K7BaPdTa7O24 (R3m) by r2SCANh → formation energy -2.75 eV/atom
LaY23UMo3O48 (P1) by r²SCAN → formation energy -3.60 eV/atom
Mn9Co4O26 (C2/c) by r2SCAN+U+rVV10 → formation energy -1.46 eV/atom
orthorhombic Cu2GeSe3 (Imm2) by HSE06 → formation energy -0.35 eV/atom [measured: formation enthalpy = -173.9 kJ/mol (298 K, EMF)]
AlNb2SiAs2 (P-4m2) by r²SCAN → formation energy -0.56 eV/atom
Pt8NaSi6 (P4/mmm) by r²SCAN → formation energy -0.68 eV/atom
SrP3 (C2/m) by r2SCAN+rVV10 → formation energy -0.80 eV/atom
W2TaTiC4 (P-3m1) by r²SCAN → formation energy -0.42 eV/atom
W2Rb3O8 (C2/c) by r²SCAN → formation energy -2.19 eV/atom
AgCd2AlTe4 (I-4) by HSE06+D3 → formation energy -0.42 eV/atom
Th5La7Cs4Ge10Se14 (P1) by r²SCAN → formation energy -1.47 eV/atom
Ir2SbAsS2 (P21) by r2SCAN+rVV10 → formation energy -0.63 eV/atom
Zn4CuS4F (P213) by r²SCAN → formation energy -1.01 eV/atom
Zr2O3I2 (C2/m) by r²SCAN → formation energy -2.69 eV/atom
WNb11B12 (Imm2) by r²SCAN → formation energy -0.80 eV/atom
Ti12O23 (C2/m) by r²SCAN → formation energy -3.31 eV/atom
AlZnPS (Pna21) by r²SCAN → formation energy -0.84 eV/atom
PbO (Cmcm) by r²SCAN → formation energy -1.22 eV/atom [measured: PbO (red tetragonal, P4/nmm): formation enthalpy = -219.1 kJ/mol]
Ti4Sr4Ge5O22 (P21/c) by HSE06 → formation energy -2.60 eV/atom
SnPdTh (Pnma) by r²SCAN → formation energy -0.86 eV/atom
Co2Li4Si3 (P-62m) by r2SCAN+rVV10 → formation energy 0.04 eV/atom
Rh4VMg3 (Im-3m) by r²SCAN → formation energy -0.51 eV/atom
Al2O3 (P-31m) by r²SCAN → formation energy -3.10 eV/atom [measured: Al2O3 (corundum, R-3c): formation enthalpy = -1675.7 kJ/mol (single crystal, 298.15 K, combustion calorimetry)]
Mo8Pd4CN5 (P-6m2) by r²SCAN → formation energy -0.32 eV/atom